* Cs$_2$TlBr$_5$(101) surface (space group Pnma), 2 Br termination above Cs, TlBr (out of CsTlBr), Cs (out of CsTlBr), Br and 2 Br, from the bulk band edges: HSE06 electron affinity 4.07 eV
* BiAuCl$_6$(101) surface (space group P$\bar{1}$), Cl (out of 4 Cl) termination above Cl, Cl, 3 Cl (out of 4 Cl) and Cl, from the bulk band edges: r2SCAN+rVV10 electron affinity 6.47 eV
* Ca$_3$In$_2$As$_4$(110) surface (space group Pnnm), As termination above In, Ca and As, from the bulk band edges: r2SCAN+rVV10 electron affinity 3.85 eV
* La$_3$NbO$_7$(101) surface (space group Cmcm), half a plane of O termination above O and O, from the bulk band edges: HSE06 electron affinity 2.30 eV
* SrLa$_2$RhO$_6$(10$\bar{1}$) surface (space group P2$_1$/c), O termination above O, O and La, from the bulk band edges: HSE06 electron affinity 3.08 eV
* GaNbO4 (space group C2/m), (010) surface, ending in GaNbO4 over GaNbO4, from the bulk band edges: HSE06 electron affinity 3.07 eV
* orthorhombic GeS2 (space group Fdd2), (111) surface, ending in S over Ge and S, from the bulk band edges: r2SCAN+rVV10 electron affinity 4.01 eV
* Ba$_2$Bi$_2$O$_5$(011) surface (space group P2$_1$/c), Bi termination above O, from the bulk band edges: HSE06 electron affinity 1.54 eV
* tin(II) oxide (SnO) (space group Pca2$_1$), (010) face, Sn termination above O, from the bulk band edges: r2SCAN+rVV10 electron affinity 3.14 eV; vs measured: SnO (P4/nmm): electron affinity 3.8 eV (printed film about 4 nm thick, UPS)
* YScTe$_3$(10$\bar{2}$) surface (space group P2$_1$/m), Te termination above Te and Sc, from the bulk band edges: HSE06 electron affinity 4.55 eV
* K2NiO2 (space group I4/mmm), (110) surface, ending in K2NiO2 over K2NiO2, from the bulk band edges: HSE06 electron affinity 1.37 eV
* BaCu2O2 (space group I41/amd), (101) surface, ending in half a plane of Cu over BaO, from the bulk band edges: HSE06 electron affinity 0.74 eV